First-principles data

the gas-phase dissociative electron attachment e⁻ + HNsBu2 → CH3CH2CH(CH3)NHC(CH3)CH2CH3⁻ + H, parent molecule: di-sec-butylamine; PBE0-D3(BJ)//ωB97X-D3(BJ) (remark: not checked against measurements); thermochemical threshold energy at 0 K 3.77 eV
reaction SiH2(OH2)(g) + e⁻ → SiH(OH2)⁻(g, weakly bound fragment complex) + H(g); ωB97M-V//ωB97X-D3(BJ) (remark: not checked against measurements); thermochemical threshold energy at 0 K 2.37 eV
ion-pair production in the gas phase (e + CH2FCHF → C2H3F⁺ + F⁻ + e), parent molecule: 1,2-difluoroethyl radical; CCSD(T)//ωB97X-D3(BJ) (remark: not checked against measurements); thermochemical threshold energy at 0 K 8.84 eV
the gas-phase ion-pair formation e⁻ + GaMeI → GaMe⁺ + I⁻ + e⁻; PBE0-D3(BJ)//ωB97X-D3(BJ) (remark: not checked against measurements); thermochemical threshold energy at 0 K 6.62 eV
gas-phase dissociative ionization e⁻ + n-C3F7 → C2F4 + CF3⁺ + 2 e⁻, parent molecule: heptafluoropropyl radical; ωB97M-V//ωB97X-D3(BJ) (remark: not checked against measurements); thermochemical threshold energy at 0 K 10.71 eV
gas-phase ion-pair formation e⁻ + InMe2(iBu) → InMe2⁻ + iBu⁺ (rearranged) + e⁻; B2GP-PLYP-D3(BJ)//ωB97X-D3(BJ) (remark: not checked against measurements); thermochemical threshold energy at 0 K 7.78 eV
ion-pair production in the gas phase (e + OsOCl2 → OsOCl⁺ + Cl⁻ + e); B2GP-PLYP-D3(BJ)//ωB97X-D3(BJ) (remark: not checked against measurements; a ground state's spin is unsure); thermochemical threshold energy at 0 K 9.67 eV
the gas-phase dissociative electron attachment e⁻ + InH3(NHMe2) → InH2(NHMe2)⁻ (as loosely held pieces) + H; r²SCAN-D4//ωB97X-D3(BJ) (remark: not checked against measurements); thermochemical threshold energy at 0 K 2.21 eV
the gas-phase dissociative electron attachment e⁻ + HC3N → NCCC⁻ + H, parent molecule: cyanoacetylene; ωB97M-V//ωB97X-D3(BJ) (remark: not checked against measurements); thermochemical threshold energy at 0 K 1.42 eV
the gas-phase dissociative ionization e⁻ + SnCl3(OPh) → SnCl2(OPh) + Cl⁺ + 2 e⁻; r²SCAN-D4//ωB97X-D3(BJ) (remark: not checked against measurements); thermochemical threshold energy at 0 K 16.28 eV
electron-impact cracking of SiHFBr2 gas to SiHBr2⁺ + F + 2e⁻; r²SCAN-D4//ωB97X-D3(BJ) (remark: not checked against measurements); thermochemical threshold energy at 0 K 14.08 eV
dissociative electron ionisation of an isolated CaBr2 molecule giving neutral CaBr, Br⁺ and 2 outgoing electrons; PBE0-D3(BJ)//ωB97X-D3(BJ) (remark: not checked against measurements); thermochemical threshold energy at 0 K 16.04 eV
the gas-phase dissociative electron attachment e⁻ + TaOBr2 → TaBr2⁻ + O; CCSD(T)//ωB97X-D3(BJ) (remark: not checked against measurements; a ground state's spin is unsure); thermochemical threshold energy at 0 K 6.38 eV
gas-phase ion-pair formation e⁻ + MoCl2(NMe2) → MoCl(NMe2)⁺ + Cl⁻ + e⁻; PBE0-D3(BJ)//ωB97X-D3(BJ) (remark: not checked against measurements); thermochemical threshold energy at 0 K 7.64 eV
gas-phase negative ion formation via e⁻ + GeH2Cl2 → GeH2Cl + Cl⁻; PBE0-D3(BJ)//ωB97X-D3(BJ) (remark: not checked against measurements); thermochemical threshold energy at 0 K 0.52 eV
gas-phase dissociative ionization e⁻ + CrO2Me2 → Cr(O)Me2 + O⁺ + 2 e⁻; PBE0-D3(BJ)//ωB97X-D3(BJ) (remark: not checked against measurements; the double hybrid and the other functionals disagree); thermochemical threshold energy at 0 K 18.49 eV
the gas-phase dissociative ionization e⁻ + HCO → CH⁺ + O + 2 e⁻; B2GP-PLYP-D3(BJ)//ωB97X-D3(BJ) (remark: not checked against measurements); thermochemical threshold energy at 0 K 19.03 eV
gas-phase ion-pair formation e⁻ + Ge(NHMe)(NEtMe) → Ge(NHMe)⁻ + NEtMe⁺ (rearranged) + e⁻; r²SCAN-D4//ωB97X-D3(BJ) (remark: not checked against measurements; a ground state's spin is unsure); thermochemical threshold energy at 0 K 7.83 eV
ion-pair production in the gas phase (e + VCl2 → VCl⁺ + Cl⁻ + e); r²SCAN-D4//ωB97X-D3(BJ) (remark: not checked against measurements); thermochemical threshold energy at 0 K 8.75 eV
the gas-phase dissociative electron attachment e⁻ + ZrCl4(NH3) → ZrCl4⁻ + NH3; ωB97M-V//ωB97X-D3(BJ) (remark: not checked against measurements); thermochemical threshold energy at 0 K -0.74 eV
electron-impact cracking of BBrI2 gas to BI2⁺ + Br + 2e⁻; B2GP-PLYP-D3(BJ)//ωB97X-D3(BJ) (remark: not checked against measurements); thermochemical threshold energy at 0 K 10.85 eV
the gas-phase dissociative electron attachment e⁻ + AlMe(nBu) → AlMe + nBu⁻; PBE0-D3(BJ)//ωB97X-D3(BJ) (remark: not checked against measurements); thermochemical threshold energy at 0 K 1.94 eV
electron-impact cracking of MoOF4 gas to MoF4⁺ + O + 2e⁻; PBE0-D3(BJ)//ωB97X-D3(BJ) (remark: not checked against measurements); thermochemical threshold energy at 0 K 15.11 eV
the gas-phase dissociative ionization e⁻ + AlH3(thf) → AlH2(thf) + H⁺ + 2 e⁻, thf: tetrahydrofuran; r²SCAN-D4//ωB97X-D3(BJ) (remark: not checked against measurements); thermochemical threshold energy at 0 K 17.12 eV
the gas-phase dissociative electron attachment e⁻ + Ir(Me-amd)(cod) → Ir(Me-amd)⁻ (rearranged) + cod, Me-amd: N,N'-dimethylacetamidinato, cod: 1,5-cyclooctadiene; PBE0-D3(BJ)//ωB97X-D3(BJ) (remark: not checked against measurements; includes a large, rough spin-orbit shift); thermochemical threshold energy at 0 K 4.32 eV
gas-phase dissociative electron attachment e⁻ + AlHMeCl → AlHCl + CH3⁻; ωB97M-V//ωB97X-D3(BJ) (remark: not checked against measurements); thermochemical threshold energy at 0 K 3.56 eV
gas-phase dissociative ionization e⁻ + YMe2(OH) → YMe(OH) + CH3⁺ + 2 e⁻; r²SCAN-D4//ωB97X-D3(BJ) (remark: not checked against measurements); thermochemical threshold energy at 0 K 12.67 eV
gas-phase dissociative ionization e⁻ + CH2(SiMe3)2 → (CH3)3SiCH2Si(CH2)(CH3)2⁺ (rearranged) + H + 2 e⁻, parent molecule: bis(trimethylsilyl)methane; B2GP-PLYP-D3(BJ)//ωB97X-D3(BJ) (remark: not checked against measurements); thermochemical threshold energy at 0 K 10.03 eV
gas-phase ion-pair formation e⁻ + BBr3(OMe2) → BBr2(OMe2)⁺ + Br⁻ + e⁻; r²SCAN-D4//ωB97X-D3(BJ) (remark: not checked against measurements); thermochemical threshold energy at 0 K 6.06 eV
dissociative electron ionisation of an isolated CF3CF2CHF2 molecule giving neutral CHF2CFCF3, F⁺ and 2 outgoing electrons, parent molecule: 1,1,1,2,2,3,3-heptafluoropropane; r²SCAN-D4//ωB97X-D3(BJ); thermochemical threshold energy at 0 K 22.34 eV
gas-phase dissociative electron attachment e⁻ + ZnMe(CF3) → ZnMe⁻ + CF3; r²SCAN-D4//ωB97X-D3(BJ) (remark: not checked against measurements); thermochemical threshold energy at 0 K 2.26 eV
electron-impact cracking of MoSCl3 gas to MoCl3⁺ + S + 2e⁻; B2GP-PLYP-D3(BJ)//ωB97X-D3(BJ) (remark: not checked against measurements); thermochemical threshold energy at 0 K 13.28 eV